amorphous In-Ga-Zn oxide (In:Ga:Zn = 5:1:6), hydroxyl's O at interstitial H (charge -1; with two electrons trapped on metals) by LAK ΔSCF on r2SCAN geometries (remark: a learned potential made the glass; without the cell's charged background, about 0.2 eV higher per unit of positive charge; most sites may ionize in a larger cell; some sites aren't minima in HSE06; most sites include a lasting rearrangement of the glass; most sites are probably less stable than at charge +1) => O 1s core-level shift (CLS) averaged over 16 sites and referenced to the mean O binding energy in the defect-free film 1.23 eV, O 1s core-level shift (CLS) from the mean O 1s BE of the defect-free film, minimum across 16 sites 0.43 eV, O 1s chemical shift with respect to the average O 1s binding energy in the defect-free film, highest of 16 sites 2.54 eV, chemical shift of the O 1s binding energy with respect to its average in the defect-free film, averaged over the 4 O atoms bound to 2 In and 1 Zn 1.42 eV, chemical shift of the O 1s binding energy with respect to its average in the defect-free film, averaged over the 5 O atoms bound to 1 In and 1 Zn 0.67 eV, chemical shift of the O 1s binding energy with respect to its average in the defect-free film, averaged over the 4 O atoms bound to 1 In and 2 Zn 1.82 eV
clean W(110) surface, inhibitor layer of isopropanol (bound by iPrOH → C3H7O* + ½ H2), in-plane cell area 1.48 nm² by RPBE//r2SCAN+rVV10 (remark: r2SCAN+rVV10 missed its lab check on layers' densities and losses) => ΔE$_{rxn}$ per added molecule, 4 → 4.7 nm⁻² 1.51 eV
the reaction TiF* + H* → Ti* + HF* on Si/Ti-terminated C54-TiSi2(131) (axes a < b < c) by r2SCAN+rVV10//rev-vdW-DF2 (remark: the same calculation in rev-vdW-DF2 missed its lab check; only an estimate, as no saddle converged) => barrier height from the separately adsorbed reactants 2.08 eV
metathesis reaction IrF$_{6}$(g) + SiH$_{3}$N(CH$_{3}$)$_{2}$(g) → Ir(N(CH$_{3}$)$_{2}$)F$_{5}$(g) + SiH$_{3}$F(g) by PW6B95-D3(BJ)//ωB97X-D3(BJ) (remark: not checked against measurements; strong spin-orbit coupling is left out) => enthalpy change from separated reactants to the quartet-path TS at 298 K -56.1 kJ mol⁻¹
a free-standing (001) film of 12 cation layers cut from polar orthorhombic (Pca21) Hf0.5Zr0.5O2, polar axis c, Hf and Zr in alternate planes, with 2 H2O taken up on each face and 1 × (H⁺ taken off on the positive face and H⁺ added on the negative face) per 26 Å² cell by r2SCAN+rVV10 (remark: the same calculation in HSE06 missed its lab check; sensitive to the arrangement of H; the k-mesh can miss a band edge) => ionisation energy from the bulk band edge (polarisation's positive face) 6.25 eV, bulk-referenced ionization potential of the negatively polarized surface 5.23 eV
amorphous indium zinc oxide with an atomic In:Zn ratio of 1:3, O atom (bonded to 1 In and 3 Zn at 1.89 to 2.14 Å), no defects, quench #1 by r2SCAN with semicore states (remark: such values missed their lab check; a learned potential made the glass) => oxygen-17 quadrupolar coupling C_Q 1.90 MHz
pristine (0001) facet of α-phase Al$_{2}$O$_{3}$, surface Al atom (bonded to 3 O, and to O of the adsorbate; 0.3 Å above the adsorbate-free surface's top heavy atom) beside reacted hexafluoroacetylacetone (enol) (split into C5HF6O2 (on Al) and H (on O)), adsorbed at an areal density of 0.73/nm² by HSE06 ΔSCF on r2SCAN+rVV10 geometries (remark: its lab check passed, but had no case like this; its calibration, in a metal, may not carry over; other products may be lower) => Al 2p3/2 core-electron binding energy (CEBE) from the adsorbate-free substrate's vacuum level on a scale anchored to one measured line 78.88 eV
β-Si3N4(0001) with 6.0 NH2 and 6.0 NH per nm², band of the antisymmetric deformation of CH3 bonded to N (4 modes per cell) at the reacting site after the step N-H* + SiMe2(NMe2)2 → N-SiMe2(NMe2)* + HNMe2, 1.5 nm² cell by r2SCAN+rVV10 (remark: not checked against measurements; the product may have lower forms) => IR intensity per cell with the field normal to the surface 19 km/mol
Pca2₁ Hf$_{0.5}$Zr$_{0.5}$O$_{2}$, (001) film, biaxial strain ε = -3%, one Hf$_{16}$Zr$_{16}$O$_{64}$ quasirandom cell, lowest-lying unconstrained +P to −P path found, 32 f.u. by HSE06 on r2SCAN+rVV10 geometries => calculated E$_{g}$ (at the transition state) 5.68 eV
zincblende SiGe, C interstitial defect (C$_{i}$), an ordered alloy, charge 0, C2v symmetry by RPBE at r2SCAN's lattice => mean C–Si distance over 2 neighbors of the defect C atom in a 64-site cell with one k-point 1.792 Å
fault with slip vector ½ × 1/6[11$\bar{2}$] on (111) in a random fcc Cu$_{0.917}$Ge$_{0.083}$ alloy, unsegregated by PBEsol on r2SCAN geometries (remark: not checked against measurements) => generalized stacking fault energy 144 mJ/m²
MoO$_{2}$F* dissociation to MoO$_{2}$* + F* at the (110) surface of molybdenum by r2SCAN+rVV10//rev-vdW-DF2 (remark: the same calculation in rev-vdW-DF2 missed its lab check) => transition-state energy relative to the adsorbed reactant 0.64 eV